DFT results

At the PBEsol on HSE06 geometries level, the Zn_Ga-Fe_Ga complex in beta-gallium oxide (charge +1, spin 3/2, on the Ga site with 4 O at a mean 1.84 Å and the Ga site with 6 O at a mean 2.00 Å, about C1 symmetry, nucleus: O with 1 Fe at 1.81 Å and 2 Ga at 1.93 to 2.07 Å, 1.81 Å from the atom with the most spin) (remark: the ground state is unsure) shows an a_iso(¹⁷O) of -4.66 MHz, an electron–nuclear dipolar coupling constant T for ¹⁷O (A∥ = A_iso + 2T) of 6.10 MHz, a nuclear quadrupole coupling constant of ¹⁷O of -4.82 MHz and a spin-up minus spin-down electron count in the atom's Voronoi cell of 0.160 electrons.
According to DD-RSH-CAM, a Li_i center in rhombohedral barium titanate [#160] (remark: a lower state may be missing; a further charge may be stable; this method missed its lab check) has a highest stable charge state of 1 e and a minimum stable charge state of 0.00 e.
At the r²SCAN level, the La_Zr-C_O complex in HfZrO4 (HZO) [#7] (polar orthorhombic phase, Hf and Zr in alternate (001) planes, charge +1, at a 4-fold site of O, C1 symmetry, local vibrational mode: the only one) (remark: the structure may be metastable in r2SCAN) shows a fractional contribution of the defect's carbon atom to the kinetic energy of the mode of 0.67, a fraction of the mode's kinetic energy on one O atom 1.50 Å from the defect C atom of 0.15 and a fraction of the mode's kinetic energy on one O atom 1.51 Å from the defect C atom of 0.14.
According to PBEsol ΔSCF on r²SCAN+rVV10 geometries, a surface O atom (bonded to 3 Hf, and to W of the adsorbate; 0.8 Å below the adsorbate-free surface's top heavy atom) beside the adsorbed product of the step WF6 → WF5* + F* on clean m-HfO2(-111) (coverage 0.76 per nm²) (remark: its lab check passed, but had no case like this; the product may have lower forms) has a BE(O 1s) relative to E_vac of the surface prior to adsorption (single-line experimental calibration) of 536.66 eV and a XPS chemical shift of O 1s from the substrate component of 1.01 eV.
At the HSE06 level, the Y_Al-Mg_Al complex in 2H-aluminum nitride (in its lowest form at each charge) (remark: not checked against measurements) shows a defect relaxation volume in charge state -1 at E_F = E_VBM of 17.3 Å3, a defect relaxation volume in charge state -1 at E_F = E_CBM of 10.3 Å3, a slope of defect formation energy vs. (001) biaxial tensile strain, charge state -1, Fermi level at VBM of -542 meV/%, a dE_f/dε for uniaxial stress ∥ [100] (ε > 0 in tension, q = -1, E_F = E_VBM, min. over orientations) of -201 meV/% and a maximum strain derivative of the defect formation energy over orientations, uniaxial tension along [100], charge state -1, Fermi level at the VBM of -188 meV/%.
According to DD-RSH-CAM, H on As's site in Ga7AlAs8 [F-43m] (an ordered alloy, on the 16e site with 4 Ga neighbours at a mean 2.46 Å) (remark: spin-orbit coupling matters here, and is left out) has a (+2/0) transition level above the valence band of 0.59 eV, a (+2/0) transition level below the conduction band of 1.12 eV, a (0/-2) transition level above the valence band of 1.16 eV and a (0/-2) transition level below the conduction band of 0.55 eV.
According to r²SCAN ΔSCF on r²SCAN+rVV10 geometries, a surface O atom (bonded to H and 2 Al; level with the adsorbate-free surface's top heavy atom) beside reacted HBr (split into Br (on Al) and H (on O)) on bare amorphous Al2O3 (coverage 0.90 per nm²) (remark: its lab check passed, but had no case like this; one small patch, and a learned potential made the glass; other products may be lower) has a BE(O 1s) relative to E_vac of the surface prior to adsorption (single-line experimental calibration) of 539.00 eV, a XPS chemical shift of O 1s from the substrate component of 2.13 eV, an initial-state contribution to the O 1s core-level shift relative to the substrate peak of 1.27 eV and a final-state relaxation term in BE(O 1s) − BE(substrate O 1s) of 0.86 eV.
At the r²SCAN level, Co substituting for Si at the Σ5 (310)[001] symmetric tilt grain boundary in fluorite NiSi2 (one solute atom per 0.92 nm²) (remark: not checked against measurements; a lower, rearranged form isn't counted; the fracture surfaces are metastable; the cut leaves faces that lie above the crystal's plain ones) shows a solute-induced change in the work of separation per solute atom in the Rice-Wang model, lowest-energy site on either fracture surface (negative = embrittling) of 0.30 eV, a work of separation with solute minus that without, per area (solute at the most stable site of either fracture surface) of 0.05 J m-2 and a free-surface segregation energy ΔE_seg^FS in NiSi2, relative to the solute on a substitutional bulk site, for the most stable site on either fracture surface (negative = segregation favored) of 0.28 eV.
According to DD-r²SCAN, a Te_As center in ZB gallium arsenide (in its lowest form at each charge) has a defect relaxation volume in charge state +1 at E_F = E_VBM of 13.8 Å3, a defect relaxation volume in charge state +1 at E_F = E_CBM of 32.0 Å3, a slope of defect formation energy vs. (001) biaxial tensile strain, charge state +1, Fermi level at VBM of -74 meV/% and a strain derivative of the defect formation energy under uniaxial tension along [110], charge state +1, Fermi level at the VBM of -36 meV/%.
According to r²SCAN, substitutional Al on a Mo site at the tetragonal MoSi2(110)/bcc Ta(110) coincidence interface (one solute atom per 1.06 nm², matched at 3:7 surface cells, rotated by 24.7°, Ta strained by 1.4% and -3.1%) (remark: this method missed its lab check; an idealized interface, with no sites tried inside the Ta; the conductor would break within itself first) has a change in ideal work of separation per segregant atom, Rice-Wang thermodynamic model, segregant on the MoSi2 fracture surface (negative if embrittling) of -1.34 eV and a change in work of separation per unit area, solute on the MoSi2 fracture surface of -0.20 J m-2.
According to HSE06 on r²SCAN geometries, a Ga atom (neighbours O at 1.81, 1.82 and 1.87 Å; nearest metal Ga at 2.80 Å; 1.83 Å from the defect) with the most spin in its sphere at an O vacancy with one H 2.5 Å away (charge 0; as H on metal; the missing O was bonded to 2 Ga and 1 Zn; the metals nearest to the vacant site are Ga at 1.7 Å, Ga at 1.8 Å, Zn at 2.4 Å, Ga at 2.9 Å and Ga at 3.1 Å) in gallium zinc oxide (amorphous, 5 Ga per 1 Zn) (remark: not checked against measurements; a learned potential made the glass; this method's Ga and In couplings were 30 to 70% too small in two measured radicals; the isotropic part lacks core polarization; this form is never the stable one in HSE06) has an isotropic component of the ⁶⁹Ga hyperfine coupling tensor of 1134 MHz, a ⁶⁹Ga hyperfine tensor principal component with the smallest absolute value of 1061 MHz, a ⁶⁹Ga hyperfine principal value (intermediate in magnitude) of 1062 MHz and a principal ⁶⁹Ga HFCC (largest in magnitude) of 1279 MHz.
According to transition-state theory on PBEsol, a single Sb adatom at a close-packed step of V(110) (remark: the same calculation in r2SCAN+rVV10 missed its lab check on barriers) has a single-path hop rate of a step-attached adatom along the step foot at 25 °C of 110000 s⁻¹, a single-path hop rate of a step-attached adatom along the step foot at 100 °C of 3.3e+06 s⁻¹, a single-path hop rate of a step-attached adatom along the step foot at 250 °C of 1.6e+08 s⁻¹ and a single-path hop rate of a step-attached adatom along the step foot at 400 °C of 1.3e+09 s⁻¹.
At the HSE06 ΔSCF on r²SCAN geometries level, the S_N-Ca_Ga complex in wurtzite gallium nitride (charge 0, atom: S with 3 Ga at 2.23 Å and 1 Ca at 2.53 Å, part of the defect) (remark: such values missed their lab check, which had only other elements) shows a S 2p BE shift referenced to the sulfur-on-nitrogen defect with charge +1 of -0.78 eV.
According to HSE06-D3(BJ)//r²SCAN+rVV10, the reaction O-WF5* + iPrOH → O-WF4(OiPr)* + HF (co-reactant's ligand exchange; following O-H* + WF6 → O-WF5* + HF; the grafted W is bonded to one O of the surface) on α-cristobalite SiO2(101) surface with 4.9 single silanol groups/nm² (1.63 nm² cell) has a calculated band gap of the thin slab before the reaction step (surface states included) of 4.51 eV, an E_HOMO − E_vac of the slab before the reaction step of -9.41 eV, an E_LUMO of the slab vs. vacuum (before the step) of -4.90 eV, a calculated band gap E_g of the thin slab with surface states at the transition-state geometry of 4.62 eV, a calculated E_LUMO − E_HOMO of the thin slab after the step (surface states counted, any volatile product removed) of 4.94 eV and an E_HOMO (slab, vs. vacuum, after reaction, any gas product removed) of -8.92 eV.
According to PBEsol on r²SCAN geometries, Ti on Ta's site in Ta4N5 [I4/m] (remark: not checked against measurements) has a solution energy of Ti relative to bulk Ti and bulk Ta of -1.26 eV.
According to r²SCAN, an interstitially incorporated O2 molecule in amorphous indium-gallium oxide (In:Ga molar ratio of 1:5) (charge -1, as a superoxide ion, with O bonded to Ga at 2.20 Å, and O bonded to Ga at 2.14 Å) (remark: a learned potential made the glass) has a bond length d(O-O) of 1.323 angstrom, a highest harmonic frequency from a partial Hessian of the defect atoms only of 1186 1/cm and a ⟨q_Bader⟩ of those O atoms of -0.41 e.
At the RPBE on r²SCAN geometries level, a K_Mo center in MoP (molybdenum phosphide) [#187] (remark: not checked against measurements) shows a solution energy of K relative to bulk K and bulk Mo of 5.46 eV.
According to B3LYP-D4/C-PCM, transition state 2 for aqueous-phase rupture of the Ti–O bond by F⁻ in a Ti(OH)3-OTi(OH)3 cluster representing TiO2 (no further explicit waters, etchant at 1 mol/L, a path on which the metal first binds the new group; at this point: Ti-O breaks) has an interatomic distance r(Ti-O) for the bond to the departing group of 2.944 angstrom and an imaginary frequency magnitude of 83 1/cm.
According to r²SCAN with HSE06 band edges, a P_Mg center in MgZnO2 [#26] (an ordered alloy) (remark: a further charge may be stable) has a highest stable charge state of 3 e and a minimum stable charge state of 1 e.
At the r²SCAN level, an O dangling bond (backed by one Si) near the interface of SiO2 on Si(111) (4.2 Å into the amorphous SiO2 from interface 1, Fermi level at the VBM of Si, against H2 molecules) (remark: one site in one model; the defect moves or rebonds away from this site; its rebonding leaves an atom further out short of a bond; not checked against measurements) shows a formation energy starting from the H-saturated site, charge state q = 0 of 0.30 eV.
At the RPBE on r²SCAN geometries level, La migration by the vacancy mechanism in RuSi [Pm-3m] (on Ru's site, paired with a vacancy of Ru) (remark: not checked against measurements) shows a binding energy of the solute–vacancy pair (positive values mean binding) of 0.94 eV.
At the r²SCAN ΔSCF on r²SCAN+rVV10 geometries level, an N atom (bonded to 2 H and N, and to Zr of the surface) of intact adsorbed N2H4 on (-111)-oriented monoclinic ZrO2 after surface hydroxylation (4.5 × 10¹⁴ OH/cm² in bridging sites) (coverage 0.75 per nm²) (remark: its lab check passed, but had no case like this) shows a BE(N 1s) relative to E_vac of the surface prior to adsorption (single-line experimental calibration) of 405.50 eV.
At the r²SCAN+rVV10 level, the reaction W-O + H2S → W-SH + H-O of one molecule with one W-O bond in WO3 (amorphous) (mean over 3 typical bonds) (remark: barely checked against measurements; a learned potential made the glass; its cells are open ones, with large voids; probably about 0.2 eV too low, to judge by coupled cluster on molecules; the search is unsure in glasses with a metal; at some sites the attacked bond doesn't fully break; at some sites a higher saddle may lie on the way) shows a TS energy (relative to the isolated molecule and bare glass) of 0.57 eV.
At the LAK on r²SCAN geometries level, a Zn atom (bonded to 4 O; 3.82 Å from the defect) at an O vacancy (charge 0; the missing O was bonded to 2 In and 2 Zn; nearest metals In at 1.2 Å, Zn at 2.0 Å, In at 2.5 Å, Zn at 2.7 Å and Zn at 3.6 Å) in indium zinc oxide (amorphous, 1 In per 5 Zn) (remark: such values missed their lab check; a learned potential made the glass) shows a ⁶⁷Zn quadrupolar coupling constant C_Q of 13.0 MHz.
According to r²SCAN, La-doped Pbcn HfO2 (12.5 cat.% La) with compensating O vacancies on 3.12% of O sites (clamped to the polar phase's (001) plane at -2% biaxial strain, in its own lowest orientation, one quasi-random Hf28La4O62 cell) (remark: not checked against measurements) has a smallest pseudocubic lattice constant of 5.005 angstrom, a length of the middle pseudocubic axis of 5.184 angstrom and a largest pseudocubic lattice parameter of 5.693 angstrom.
At the PBE0-D3(BJ)//ωB97X-D3(BJ) level, the gas-phase abstraction Ir(CH3NC(CH3)NCH3)(CO)2 + H → Ir(CH3NC(CH2)NCH3)(CO)2 + H2 (Me-amd: N,N'-dimethylacetamidinate) (remark: the same calculation in ωB97M-V missed its lab check on transition metals' reaction enthalpies) shows a ΔH_r(T = 298 K) of -30.0 kJ/mol.
According to r²SCAN on HSE06 geometries, an Y_Si center in zincblende SiGe [#216] (an ordered alloy, charge 0, spin 1/2, about Cs symmetry, nucleus: Ge with 4 Si at 2.40 to 2.42 Å, 3.24 Å from the atom with the most spin) (remark: sensitive to the k-mesh) has a spin-up minus spin-down electron count in the atom's Voronoi cell of 0.019 electrons.
At the r²SCAN level, an O atom (bonded to 1 In, 1 Ga and 1 Zn; to 1 In, 1 Ga and 2 Zn without the defect; 3.69 Å from the defect) at an O vacancy holding two H (charge +2; as one H on metal and a hydroxyl; the missing O was bonded to 3 In and 1 Ga; nearest metals In at 2.1 Å, In at 2.2 Å, Ga at 2.4 Å, In at 2.4 Å and Ga at 3.7 Å) in In-Ga-Zn oxide (amorphous, 3:2:1 metal atomic ratio) (remark: not checked against measurements; a learned potential made the glass; without the cell's charged background, about 0.2 eV higher per unit of positive charge; with the core hole its sign may differ) shows an O 1s binding energy shift without final-state effects, relative to the O average in the defect-free film of -0.17 eV and an initial-state O 1s core-level shift (CLS) from the same atom's binding energy in the pristine structure of -0.03 eV.
At the rev-vdW-DF2 level, Rh(hfac)(CO)2 adsorbed on Rh(111) precovered with 7.6 O per nm² (1.57 nm² cell, hfac: hexafluoroacetylacetonate) (remark: the layer rearranges into a higher form than its reference, and a lower one may exist; the layer has a lower arrangement that the search missed; the search may have missed a lower arrangement of the layer) shows a shortest bond from adsorbate Rh to surface Rh of 2.59 angstrom, a minimum bond length from adsorbed-species carbon to surface rhodium of 1.96 angstrom, an adsorbate Rh–C bond length of 2.04 angstrom, a longest C-O bond length in the adsorbate of 1.28 angstrom, a longest Rh-O bond length in the adsorbate of 2.06 angstrom and a longest carbon-carbon bond length in the adsorbate of 1.55 angstrom.
At the r²SCAN ΔSCF on HSE06 geometries level, a Ge atom (bonded to 2 Si at 2.36 to 2.37 Å and 2 Ge at 2.39 to 2.42 Å; 2.7 Å from the defect's centre; 7.8 Å into the Si0.5Ge0.5 from the interface) at interstitial H (charge -1; 7.9 Å into the Si0.5Ge0.5 from the interface) in a stack of SiO2/strained-Si0.5Ge0.5(001) (in-plane lattice constant of Si) (remark: atoms' shifts narrowly missed their lab check; one small model of the interface; the alloy is an ordered stand-in) shows a ΔBE(Ge 2p) vs. the interior average of defect-free Si0.5Ge0.5 of -0.50 eV.
According to PBE0-D3(BJ)/SMD//B3LYP-D4, the reaction of the OH⁻ anion with In(OH)2(H2O)–PH2 (model compound for InP) that cleaves the In–P linkage in water (4 further explicit waters, etchant at 1 mol/L, an alternative to the lowest path found, hydrolysis) (remark: this method missed its lab check; the metal has fewer neighbors than in many solids, so may react far more easily than its film; the metal may hold too few waters; ωB97M-V's barriers on metals are below measured ones) has a Gibbs free energy barrier at 25 °C (largest rise from the reactants or any preceding minimum) of 107.0 kJ/mol.
According to r²SCAN+rVV10, one cadmium atom on an unsupported 1T-PtS2 monolayer with two sulfur vacancies, one on each side, at the closest possible distance (remark: this method missed its lab check; the empty opening is metastable) has a binding strength at the deepest site, measured from the isolated atom (positive if bound) of 1.50 eV, an energy at the penetration transition state, referenced to the free atom of -0.12 eV, a formation energy at the most stable site, referenced to bulk Cd of -0.18 eV, an E_f of the penetration transition state (μ_Cd = bulk Cd) of 1.21 eV, an energy change from an adatom on the pristine sheet to the most stable site of -1.19 eV and a transition-state energy of through-layer migration, adatom on the pristine layer as reference of 0.19 eV.